DFT results

| Crystal | Symmetry | Case | experiment | Functional | Remark | Result |
|---|---|---|---|---|---|---|
| Nb4W5Mo | P4/mmm | Ta substituting for Nb (site 1 of 2), 25% Ta | - | HLE17 | - | density of states within about 0.4 eV of the Fermi level 0.608 states/eV per atom |
| Co5 Y1 | No. 191 | nickel atom occupying a cobalt lattice site (6-fold site), Ni doping level: 6.67% | - | PBEsol | - | lattice constant a 4.828 Å; lattice constant c 3.895 Å; mean distance from the doped site to its 6 nearest neighbours 2.395 Å; change in volume per atom 0.039 % |
| CoPd3Ni3 | Imm2 | - | - | PBEsol | - | longitudinal speed of sound in a polycrystal 5.530 km/s; transverse speed of sound in a polycrystal 2.813 km/s; elastic Debye temperature 406.1 K |
| ordered Mg0.5Zn0.5S | No. 33 | iodine atom occupying a sulfur lattice site (site 2 of 2), substitution level 1/16 | - | HSE06 | doubtful: it includes the strain energy of another functional's geometry | substitution energy 3.24 eV |
| Co5 Nb1 | No. 216 | neutral cobalt monovacancy (6-fold site), supercell size: 24 atoms | - | HSE12s | - | density of states within about 0.4 eV of the Fermi level 0.395 states/eV per atom; spin polarisation near the Fermi level -30.32 %; net spin moment of the cell 31.09 μB; largest spin moment on one atom 2.159 μB |
| Ag1 Ca2 Cu1 F2 Te2 | No. 115 | - | - | SOGGA11-X | - | calculated band gap 4.07 eV |
| Mn1 Ta1 | No. 221 | (1 1 0) surface, 6.4 Å thick layer | - | optB88-vdW | - | net moment 0.40 μB/atom |
| Hf2TiS4Se2 | P-3m1 | - | - | vdW-DF2 | - | elastic constant C33 31.28 GPa; elastic constant C44 6.70 GPa; Poisson's ratio (Hill average) 0.251 |
| stibnite Sb2S3 | Pnma | - | band gap 1.72 eV (stibnite) | PBEsol | - | calculated widest gap near the Fermi level 1.213 eV; calculated gap between filled and empty levels 1.213 eV |
| Ag1 Se4 Zr2 | No. 141 | titanium atom occupying a zirconium lattice site, substitution level 1/8 | - | r²SCAN | - | lattice constant a 7.909 Å; lattice constant c 11.19 Å; mean distance from the doped site to its 6 nearest neighbours 2.665 Å; change in volume per atom -0.744 % |
| Ag9 Al2 Sn1 | No. 123 | neutral silver monovacancy (site 2 of 4), supercell size: 24 atoms, reference: pure elements | - | r²SCAN | - | defect formation energy 0.81 eV |
| ordered Ge0.5Si0.5O2 | No. 113 | neutral silicon monovacancy, supercell size: 24 atoms | - | LDA | doubtful: the moment doesn't fit the electron count, so bands are partly filled on this k-mesh | net spin moment of the cell 3.113 μB; largest spin moment on one atom 0.543 μB |
| Br3 Pu1 | No. 63 | free-standing 2D crystal, 2-layer slab | - | rVV10 | - | net moment 1.25 μB/atom |
| HMnCl3 | P-1 | neutral Mn vacancy, 30-atom cell, from the pure elements | - | HSE06 | not the ground state; doubtful: it includes the strain energy of another functional's geometry | defect formation energy 5.34 eV |
| Ag1 Co2 Cu1 | No. 139 | (1 0 0) surface, 5.3 Å thick layer | - | PBEsol+DMFT | - | calculated band gap 0.00 eV |
| ordered Sc0.5Al0.5N | No. 160 | neutral nitrogen monovacancy (next to 3 Al and 1 Sc), supercell size: 32 atoms | - | PBEsol | doubtful | net spin moment of the cell 0.122 μB; largest spin moment on one atom 0.012 μB |
| Mg2 Si1 | No. 62 | tin atom occupying a silicon lattice site, substitution level 1/16 | - | r2SCAN+SOC | doubtful: it includes the strain energy of another functional's geometry | substitution energy -0.04 eV |
| La4MgIn3 | R-3m | - | - | vdW-DF-C09 | doubtful: it includes the strain energy of another functional's geometry | energy of formation -0.41 eV/atom |
| B1 Ir6 Sc2 | No. 225 | (1 1 1) surface, 4.6 Å thick layer | - | HSE12s | - | calculated band gap 0.00 eV |
| Y2GeSb | Cmcm | (001) surface, 8.2 Å film | - | LDA | - | work function 3.80 eV |
| Au3Ag2In2 | P-1 | (001) surface, 13.2 Å film | - | MS-B86bl | - | work function 3.87 eV |
| Br2 Se1 Sr2 | No. 166 | free-standing 2D crystal, 1 layer thick | - | r²SCAN | - | ionization energy 7.01 eV |
| Pb3 Se4 Sn2 Te1 | No. 160 | (11-20) surface, 6.5 Å thick layer | - | r²SCAN | - | electron affinity 3.92 eV |
| B3 Ca1 Co4 Ga1 Sr1 | No. 5 | - | - | HSE06 | - | calculated band gap 0.00 eV |